Computed values

Formula; Symmetry; System; Functional; Remark; Result
baddeleyite-type HfO2; -; substitutional P on the O site (P_O), on the O site with 3 Hf neighbours at a mean 2.08 Å, net spin 0 μB at charge +3 and 1 μB at charge +2, in a metastable form at charge +3; DFT-HSE06; "it has rearranged away from the named sites; one charge is never the lowest (negative U); one vibration describes it poorly; such values missed their lab check"; "Huang-Rhys parameter for charge state +3, from the relaxed geometry of charge state +2 36; 1D effective phonon energy ħΩ, charge +3, +3/+2 CCD 57 meV; Huang-Rhys parameter for charge state +2, from the relaxed geometry of charge state +3 48; 1D effective phonon energy ħΩ, charge +2, +3/+2 CCD 26 meV; photoluminescence linewidth at 0 K for recombination of a conduction-band electron with the defect in charge state +3 0.41 eV"
beta-Si3N4; -; B-H pair (B_Si–H_i), net spin 0 μB at charge 0 and 1 μB at charge -1, in a metastable form at charge 0; DFT-HSE06; "a lower electronic state was found; one charge is never the lowest (negative U); one vibration describes it poorly; from an extrapolated curve; such values missed their lab check"; Huang-Rhys parameter for charge state -1, from the relaxed geometry of charge state 0 35
hexagonal GaN; -; vacancy-H pair (Va_N–H_i), net spin 0 μB at charge +2 and 1 μB at charge +1; DFT-HSE06; "one charge is never the lowest (negative U); one vibration describes it poorly; from an extrapolated curve; such values missed their lab check"; Huang-Rhys parameter for charge state +1, from the relaxed geometry of charge state +2 23
α-quartz SiO2; #154; B-vacancy pair (B_Si–Va_O), net spin 1 μB at charge 0 and 0 μB at charge -1; DD-r²SCAN; "the pair isn't bound at some charges; one vibration describes it poorly; such values missed their lab check"; "Huang-Rhys parameter for charge state 0, from the relaxed geometry of charge state -1 140; 1D effective phonon energy ħΩ, charge 0, 0/-1 CCD 22 meV; Huang-Rhys parameter for charge state -1, from the relaxed geometry of charge state 0 51; 1D effective phonon energy ħΩ, charge -1, 0/-1 CCD 31 meV; photoluminescence linewidth at 0 K for recombination of a conduction-band electron with the defect in charge state 0 0.52 eV; 0 K emission peak width (FWHM) for capture of a VBM hole by the -1 charge state 0.69 eV"
InGaZnO4; P2/m; vacancy of O next to interstitial H, with its cations ordered, on the O site with 3 In + 1 Zn neighbours at a mean 2.12 Å, net spin 1 μB at charge +2 and 0 μB at charge +1, in a metastable form at charge +1; DD-r²SCAN; "one charge is never the lowest (negative U); the pair isn't bound at some charges; one vibration describes it poorly; such values missed their lab check"; "Huang-Rhys parameter for charge state +2, from the relaxed geometry of charge state +1 60; 1D effective phonon energy ħΩ, charge +2, +2/+1 CCD 20 meV; Huang-Rhys parameter for charge state +1, from the relaxed geometry of charge state +2 41; 1D effective phonon energy ħΩ, charge +1, +2/+1 CCD 18 meV; 0 K emission peak width (FWHM) for capture of a VBM hole by the +1 charge state 0.42 eV"
corundum (Al2O3); -; Au interstitial (Au_i), net spin 0 μB at charge +3 and 1 μB at charge +2, in a metastable form at charge +2; DD-r²SCAN; "the same atoms are lower as another defect; one vibration describes it poorly; such values missed their lab check"; "Huang-Rhys parameter for charge state +3, from the relaxed geometry of charge state +2 29; 1D effective phonon energy ħΩ, charge +3, +3/+2 CCD 35 meV; Huang-Rhys parameter for charge state +2, from the relaxed geometry of charge state +3 64; 1D effective phonon energy ħΩ, charge +2, +3/+2 CCD 39 meV; photoluminescence linewidth at 0 K for recombination of a conduction-band electron with the defect in charge state +3 0.78 eV; 0 K emission peak width (FWHM) for capture of a VBM hole by the +2 charge state 0.54 eV"
Si-I; -; Zn–vacancy pair (Zn_Si–Va_Si), net spin 1 μB at charge -1 and 2 μB at charge -2, in a metastable form at charge -2; HISS; "it has rearranged away from the named sites; the spin is unsure; one vibration describes it poorly; such values missed their lab check"; "Huang-Rhys parameter for charge state -1, from the relaxed geometry of charge state -2 11; 1D effective phonon energy ħΩ, charge -1, -1/-2 CCD 10 meV; Huang-Rhys parameter for charge state -2, from the relaxed geometry of charge state -1 20; 1D effective phonon energy ħΩ, charge -2, -1/-2 CCD 11 meV; photoluminescence linewidth at 0 K for recombination of a conduction-band electron with the defect in charge state -1 0.03 eV"
beta-Ga2O3; C2/m; vacancy of O next to interstitial H, on the O site with 3 Ga neighbours at a mean 1.91 Å, net spin 0 μB at charge +3 and 1 μB at charge +2, in a metastable form at charge +3; DD-r²SCAN; "it has rearranged away from the named sites; one charge is never the lowest (negative U); the pair isn't bound at some charges; one vibration describes it poorly; from an extrapolated curve; such values missed their lab check"; Huang-Rhys parameter for charge state +2, from the relaxed geometry of charge state +3 57
HfSiO4; I41/amd; P on Si's site, net spin 1 μB at charge -2 and 0 μB at charge -3; HISS; "one charge is never the lowest (negative U); it has rearranged away from the named sites; one vibration describes it poorly; such values missed their lab check"; "Huang-Rhys parameter for charge state -2, from the relaxed geometry of charge state -3 47; 1D effective phonon energy ħΩ, charge -2, -2/-3 CCD 47 meV; Huang-Rhys parameter for charge state -3, from the relaxed geometry of charge state -2 59; 1D effective phonon energy ħΩ, charge -3, -2/-3 CCD 35 meV; 0 K emission peak width (FWHM) for capture of a VBM hole by the -3 charge state 0.47 eV"
wurtzite AlN; P63mc; Si on N's site, net spin 2 μB at charge +3 and 3 μB at charge +2; DFT-HSE06; "one charge is never the lowest (negative U); the spin is unsure; a lower electronic state was found; one vibration describes it poorly; such values missed their lab check"; "Huang-Rhys parameter for charge state +3, from the relaxed geometry of charge state +2 27; 1D effective phonon energy ħΩ, charge +3, +3/+2 CCD 53 meV; Huang-Rhys parameter for charge state +2, from the relaxed geometry of charge state +3 40; 1D effective phonon energy ħΩ, charge +2, +3/+2 CCD 54 meV; photoluminescence linewidth at 0 K for recombination of a conduction-band electron with the defect in charge state +3 0.43 eV"
4H-SiC; #186; B interstitial (B_i), net spin 0 μB at charge +3 and 1 μB at charge +2, in a metastable form at charge +2; DFT-HSE06; "one vibration describes it poorly; from an extrapolated curve; such values missed their lab check"; Huang-Rhys parameter for charge state +2, from the relaxed geometry of charge state +3 25
diamond-cubic Ge; #227; vacancy-F pair (Va_Ge–F_i), net spin 2 μB at charge -1 and 1 μB at charge -2; DD-r²SCAN; "the spin is unsure; one vibration describes it poorly; such values missed their lab check"; "Huang-Rhys parameter for charge state -1, from the relaxed geometry of charge state -2 14; 1D effective phonon energy ħΩ, charge -1, -1/-2 CCD 9 meV; Huang-Rhys parameter for charge state -2, from the relaxed geometry of charge state -1 14; 1D effective phonon energy ħΩ, charge -2, -1/-2 CCD 10 meV; 0 K emission peak width (FWHM) for capture of a VBM hole by the -2 charge state 0.05 eV"